DFT results

According to mBJ, Ge₂BiSbSe₅ (space group Cm) has a directional harmonic mean hole mass ⟨1/mh*⟩⁻¹ of 0.262 mₑ.

At the revPBE level, GaAl₃Sb₂As₂ (space group Amm2) shows a directional harmonic mean hole mass ⟨1/mh*⟩⁻¹ of 0.144 mₑ.

According to r²SCAN+rVV10, WMoSeTe₃ (space group P2₁/m) has a directional harmonic mean hole mass ⟨1/mh*⟩⁻¹ of 1.453 mₑ.

At the r2SCAN level, β-zirconium nitride chloride shows a directional harmonic mean hole mass ⟨1/mh*⟩⁻¹ of 0.944 mₑ.

According to PBEsol, Li₂MgC₂O₆ (space group P1̄) (remark: doubtful) has a directional harmonic mean hole mass ⟨1/mh*⟩⁻¹ of 3.952 mₑ.

At the mBJ level, Cd3Mg5S5Se3 (space group Cm) (remark: doubtful) shows a directional harmonic mean hole mass ⟨1/mh*⟩⁻¹ of 0.881 mₑ.

At the vdW-DF level, Sn₃MgO₄ (space group Amm2) shows a directional harmonic mean hole mass ⟨1/mh*⟩⁻¹ of 0.937 mₑ.

According to PBE+D3(BJ), ordered Hg₀.₅Mg₀.₅S (space group P3m1) has a directional harmonic mean hole mass ⟨1/mh*⟩⁻¹ of 0.317 mₑ.

At the LDA level, Cu₄Bi₃SbS₈ (space group Pm) shows a directional harmonic mean hole mass ⟨1/mh*⟩⁻¹ of 1.052 mₑ.

According to PBE+D3(BJ), an atomically thin sheet of tetradymite Bi₂Te₂S (1 layer thick) has a directional harmonic mean hole mass ⟨1/mh*⟩⁻¹ of 0.340 mₑ.

At the PBE level, Cd₂SeSO₈ (space group Pm) (remark: doubtful) shows a directional harmonic mean hole mass ⟨1/mh*⟩⁻¹ of 2.181 mₑ.

At the PBEsol level, Hg2Zn3S4Se (space group R3m) (remark: doubtful: the gap is so narrow that the bands may be inverted) shows a directional harmonic mean hole mass ⟨1/mh*⟩⁻¹ of 0.169 mₑ.

At the LDA level, BN (boron nitride) (space group P6̄m2) (remark: doubtful) shows a directional harmonic mean hole mass ⟨1/mh*⟩⁻¹ of 0.898 mₑ.

According to r2SCAN, Ge₃Sn₂SiN₈ (space group Pm) (remark: doubtful) has a directional harmonic mean hole mass ⟨1/mh*⟩⁻¹ of 4.418 mₑ.

According to PBEsol, Sc2InN3 (space group Immm) (remark: doubtful) has a directional harmonic mean hole mass ⟨1/mh*⟩⁻¹ of 0.589 mₑ.

According to r²SCAN+D3(BJ), ZrPtS₂Se₂ (space group Pm) has a directional harmonic mean hole mass ⟨1/mh*⟩⁻¹ of 0.762 mₑ.